α-WO₃ [P4/nmm], Fe_W center, doped with 12.5% iron by r²SCAN → calculated energy of the lowest unoccupied state relative to the highest occupied state 0.000 eV
GaAl5N4P2 [P3m1], neutral N vacancy (site 1 of 4), 36-atom cell by r²SCAN+rVV10 (remark: doubtful) → total magnetic moment per cell 0.354 Bohr magnetons, largest local magnetic moment (spin contribution) 0.017 Bohr magnetons
C2 Mo1 V1 [P3̄m1], (101̄0) slab, film 5.0 angstroms in thickness by PBEsol → γ_surf 2.25 J/m2
Al6 Co1 Ge2 [P31m], V_Ge (q = 0) center, 27 atoms per supercell, pure elements as reference by vdW-DF2 (remark: doubtful: it includes the strain energy of another functional's geometry) → formation enthalpy 0.20 eV
Hf4C2SbAs [P-6m2], Zr substituting for Hf (site 1 of 2), 1 in 16 by r²SCAN+SOC → DOS within ~0.4 eV of EF 0.420 states/eV per atom
CaAl4 [Fmmm] by PBEsol → incompressibility 59 GPa
2H-MoTe2 [P63/mmc], Sn substituting for Mo, 1 in 8 by BEEF-vdW (remark: doubtful) → total magnetic moment per cell 0.401 Bohr magnetons, largest local magnetic moment (spin contribution) 0.103 Bohr magnetons
SnSi7C8 [Fmm2], In substituting for Si (site 1 of 3), 1 in 14 by HLE16 (remark: doubtful: the moment doesn't fit the electron count, so bands are partly filled on this k-mesh) → total magnetic moment per cell 0.719 Bohr magnetons, largest local magnetic moment (spin contribution) 0.206 Bohr magnetons
YScInN3 [P2/m] by r²SCAN → a-axis length 5.784 Å, b 3.340 Å, c-axis length 8.021 Å
O6 Rh1 Sc1 Sr3 [R3̄c], Na_Sr center, 1 of 12 replaced by r²SCAN+D3(BJ)-ATM (remark: doubtful: it includes the strain energy of another functional's geometry) → energy of substitution 3.71 eV
Ir1 Rh2 [I4₁/amd], (001) slab, film 11.4 angstroms in thickness by r²SCAN → work function 5.40 eV
Lu3 O7 Ta1 [C222₁], La_Lu center (7-fold site), 1 of 12 replaced by HSE06 → a-axis length 7.493 Å, b 10.41 Å, c-axis length 7.355 Å, mean dopant–neighbour distance over the 7 closest atoms 2.441 Å, volume change per atom 1.524 %